Computed values

Task: estimate the r²SCAN result for CaNi2Al2 [P4/nmm].
Answer: interband contribution to ε2 at 3 eV 7.8 and interband contribution to ε2 at 5 eV 4.6

Task: estimate the r²SCAN result for Zr5Al3N [P63/mcm].
Answer: interband contribution to ε2 at 0.5 eV 54, interband contribution to ε2 at 0.75 eV 37, interband contribution to ε2 at 1 eV 28, interband contribution to ε2 at 1.25 eV 29, interband contribution to ε2 at 1.5 eV 27 and interband contribution to ε2 at 2 eV 19

Task: estimate the r²SCAN result for the Ni-Ir-Pt compound NiIr₂Pt [Pmm2].
Answer: interband contribution to ε2 at 3 eV 15 and interband contribution to ε2 at 5 eV 6.1

Q: What does r²SCAN give for Zr3CP [Cmcm]?
A: The interband contribution to ε2 at 0.5 eV is 34, the interband contribution to ε2 at 0.75 eV is 29, the interband contribution to ε2 at 1 eV is 32, the interband contribution to ε2 at 1.25 eV is 28, the interband contribution to ε2 at 1.5 eV is 25 and the interband contribution to ε2 at 2 eV is 18.

Task: estimate the r²SCAN result for ScPuSe2 [R-3m].
Answer: interband contribution to ε2 at 0.5 eV 19, interband contribution to ε2 at 0.75 eV 21, interband contribution to ε2 at 1 eV 26, interband contribution to ε2 at 1.25 eV 25, interband contribution to ε2 at 1.5 eV 17 and interband contribution to ε2 at 2 eV 7.5

Q: What does r²SCAN give for D024 TiPt₃ [P6₃/mmc]?
A: The interband contribution to ε2 at 3 eV is 30 and the interband contribution to ε2 at 5 eV is 7.7.

Task: estimate the r²SCAN result for the W-Rh compound WRh₈ [I4/mmm].
Answer: interband contribution to ε2 at 3 eV 23 and interband contribution to ε2 at 5 eV 5.7

Task: estimate the r²SCAN result for Ca₂CuRhN₂ (calcium copper rhodium nitride) [Pmmm].
Answer: interband contribution to ε2 at 0.5 eV 12, interband contribution to ε2 at 0.75 eV 8.0, interband contribution to ε2 at 1 eV 10, interband contribution to ε2 at 1.25 eV 6.3, interband contribution to ε2 at 1.5 eV 4.3 and interband contribution to ε2 at 2 eV 4.1